Computed values

1. Ni3Cu3Sn2 in Pm: PBEsol D(E) averaged from about 0.4 eV below to about 0.4 eV above EF 0.520 states/eV per atom
2. 4Hb-TaSe2: optB88-vdW D(E) averaged from about 0.4 eV below to about 0.4 eV above EF 0.566 states/eV per atom
3. PtSeS in P3m1, neutral oxygen in an interstitial position, simulation box of 36 atoms: r2SCAN+rVV10 D(E) averaged from about 0.4 eV below to about 0.4 eV above EF 0.112 states/eV per atom
4. ZrTiN2 in R-3m, zirconium-site tungsten, W doping level: 25%: PBEsol D(E) averaged from about 0.4 eV below to about 0.4 eV above EF 0.410 states/eV per atom
5. TaNbVN3 in Amm2, nitrogen-site carbon (next to 2 Ta and 4 V), C doping level: 6.67%: r2SCAN (remark: doubtful) D(E) averaged from about 0.4 eV below to about 0.4 eV above EF 0.198 states/eV per atom
6. Au5CuSn6 in P-3m1, neutral gold vacancy defect (site 2 of 3), simulation box of 36 atoms: RPBE D(E) averaged from about 0.4 eV below to about 0.4 eV above EF 0.339 states/eV per atom
7. Zr2Co2In in P4/mbm, zirconium-site sodium, Na doping level: 8.33%: PBE D(E) averaged from about 0.4 eV below to about 0.4 eV above EF 1.014 states/eV per atom
8. SnSi2Ge3 in P3m1, germanium-site phosphorus (next to 1 Ge and 3 Sn), 1 out of 12: LDA (remark: doubtful) D(E) averaged from about 0.4 eV below to about 0.4 eV above EF 0.156 states/eV per atom
9. Nb6BiSb in Pm-3: PBEsol D(E) averaged from about 0.4 eV below to about 0.4 eV above EF 0.600 states/eV per atom
10. MoCr3B4 in Amm2: r2SCAN D(E) averaged from about 0.4 eV below to about 0.4 eV above EF 0.569 states/eV per atom
11. Ba3N in P63/mcm, Hf substituting for Ba, 1 in 18: vdW-DF-C09 D(E) averaged from about 0.4 eV below to about 0.4 eV above EF 0.730 states/eV per atom
12. Ge5SiC2 in R3m, silicon-site aluminum, 1 out of 4: PBEsol D(E) averaged from about 0.4 eV below to about 0.4 eV above EF 0.162 states/eV per atom
13. YTaSe5S in Pm: LDA D(E) averaged from about 0.4 eV below to about 0.4 eV above EF 0.249 states/eV per atom
14. Y5Pb3 in P63/mcm, neutral H interstitial, 32-atom cell: LDA D(E) averaged from about 0.4 eV below to about 0.4 eV above EF 0.670 states/eV per atom
15. WMoCuAl5 in P4/mmm, aluminum-site germanium (next to 6 Al, 2 Cu, 2 Mo and 2 W), Ge doping level: 10%: PBEsol D(E) averaged from about 0.4 eV below to about 0.4 eV above EF 0.248 states/eV per atom
16. 2H-TaS2: PBEsol (remark: doubtful) D(E) averaged from about 0.4 eV below to about 0.4 eV above EF 0.621 states/eV per atom